DFT results

MACE-MPA-0 (machine-learned potential) gives Li2TaNbO6 [R3] an E_mix (ref. LiNbO3 and LiTaO3, both R3c) of -5.430 meV per atom. r2SCAN gives a (001) film of ScN (about 14 Å thick, with In for the outermost Sc) an ionization energy of 4.05 eV. vdW-DF-cx predicts that Hf3SnSi2Ge2O16 [Pmm2] has an electron effective mass of 0.37 m_0. LDA gives NiClBr [R3m] a ΔH_f of -0.70 eV/atom. PBEsol gives FeCo2(001) [I4/mmm] (film 15.9 angstroms in thickness) a WF of 4.72 eV. PBE+rVV10L gives the point defect Bi_Si (next to 3 Co and 6 Ti) in TiCoSi [P31m] (1 out of 9) a mean density of states in a window of roughly ±0.4 eV centred on E_F of 0.784 states/eV per atom. r2SCAN gives a (110) slab of PdNi3 (approx. thickness: 8 Å, orientation: {111} (parent cubic basis), substitution: Pt for outermost Pd) a WF of 5.02 eV. PBEsol gives K4PtPd(11-20) [R-3m] (film 8.0 angstroms in thickness) an electron affinity of 2.32 eV. PBE predicts that WC-type NbN(11-20) (film 7.4 angstroms in thickness) has an E_surf of 2.84 J m-2. PBE predicts that anti-Ruddlesden-Popper Sr4Sb2O has a directionally averaged hole effective mass (harmonic mean) of 0.265 m_0. r2SCAN+rVV10 gives the point defect As_Te (site 5 of 7) in WMo3SeTe7 [P3m1] (1 out of 28) a substitutional energy of 0.68 eV. PBEsol gives the point defect Co_Ir in C15 YIr2 [Fd-3m] (1 out of 16) an a-axis lattice constant of 7.468 angstrom, an average of the 6 shortest interatomic distances from the doping site of 2.577 angstrom and a relative variation of the volume per atom of -1.112 %.